Calculated properties

## CoCuTe4 (P21/c)
MACE-MPA-0 (machine-learned potential) results
frequency of the lowest Γ-point optical mode (negative values denote imaginary frequencies): 62.26 cm⁻¹

## CrMoCN (P3m1)
GGA-PBE results
remark: doubtful
frequency of the lowest Γ-point optical mode (negative values denote imaginary frequencies): 221.6 cm⁻¹

## WMoGeSi3 (Amm2)
PET-MAD-S 1.6 (machine-learned potential) results
frequency of the lowest Γ-point optical mode (negative values denote imaginary frequencies): 164.9 cm⁻¹

## ScZnAlO4 (R3m)
rigid-ion Morse (force field) results
frequency of the lowest Γ-point optical mode (negative values denote imaginary frequencies): -180.8 cm⁻¹

## AlWCN (P3m1)
GGA-PBE results
frequency of the lowest Γ-point optical mode (negative values denote imaginary frequencies): 144.0 cm⁻¹

## Hf3TiC2N2 (P4mm)
GGA-PBE results
frequency of the lowest Γ-point optical mode (negative values denote imaginary frequencies): 107.5 cm⁻¹

## MoB4 (Immm)
PET-OMAD-S (machine-learned potential) results
frequency of the lowest Γ-point optical mode (negative values denote imaginary frequencies): 388.5 cm⁻¹

## Ti2HfCN2 (P-3m1)
MACE-MPA-0 (machine-learned potential) results
frequency of the lowest Γ-point optical mode (negative values denote imaginary frequencies): 120.1 cm⁻¹

## InAlS3 (Cm)
PET-OMat-S+D3(BJ) (machine-learned potential) results
frequency of the lowest Γ-point optical mode (negative values denote imaginary frequencies): 49.30 cm⁻¹

## CaMgC2N4 (C2/m)
GGA-PBEsol results
frequency of the lowest Γ-point optical mode (negative values denote imaginary frequencies): 170.2 cm⁻¹
direction-averaged optical dielectric constant: 3.455

## ZrSnS4 (P2/m)
PBE+D3(BJ) results
frequency of the lowest Γ-point optical mode (negative values denote imaginary frequencies): 38.76 cm⁻¹

## Hf2Ta3 (C2/m)
PET-OMAD-S (machine-learned potential) results
frequency of the lowest Γ-point optical mode (negative values denote imaginary frequencies): 48.16 cm⁻¹

## Co2GaAs (P21)
GGA-PBE results
frequency of the lowest Γ-point optical mode (negative values denote imaginary frequencies): 117.0 cm⁻¹

## Cd3In (R-3m)
GGA-PBEsol results
remark: doubtful: it relaxed to a cell whose proportions differ from the given one's by over 8%
frequency of the lowest Γ-point optical mode (negative values denote imaginary frequencies): 27.46 cm⁻¹

## HfMoN2 (P-6m2)
GGA-PBEsol results
frequency of the lowest Γ-point optical mode (negative values denote imaginary frequencies): 156.2 cm⁻¹

## BaPCl (Cc)
GGA-PBEsol results
frequency of the lowest Γ-point optical mode (negative values denote imaginary frequencies): 59.96 cm⁻¹

## CdSiAs2 (R3m)
PET-OMat-S (machine-learned potential) results
frequency of the lowest Γ-point optical mode (negative values denote imaginary frequencies): 50.32 cm⁻¹

## ZnSiS3 (Cc)
MACE-MPA-0 (machine-learned potential) results
frequency of the lowest Γ-point optical mode (negative values denote imaginary frequencies): 70.75 cm⁻¹

## ordered Hf0.5Ti0.5S2 (Pc)
GGA-PBE results
frequency of the lowest Γ-point optical mode (negative values denote imaginary frequencies): 74.07 cm⁻¹

## RbC8 (P6/mmm)
LDA results
frequency of the lowest Γ-point optical mode (negative values denote imaginary frequencies): 63.21 cm⁻¹

## MnCoNi2 (Pmmm)
SevenNet-0 (machine-learned potential) results
remark: not the ground state
frequency of the lowest Γ-point optical mode (negative values denote imaginary frequencies): 95.96 cm⁻¹

## RuIrSi2 (P4/mmm)
GGA-PBEsol results
frequency of the lowest Γ-point optical mode (negative values denote imaginary frequencies): 99.74 cm⁻¹

## Ta2NbC3 (I4/mmm)
GGA-PBE results
frequency of the lowest Γ-point optical mode (negative values denote imaginary frequencies): 132.4 cm⁻¹

## Ru3Rh (Pmmn)
SevenNet-l3i5 (machine-learned potential) results
frequency of the lowest Γ-point optical mode (negative values denote imaginary frequencies): 65.20 cm⁻¹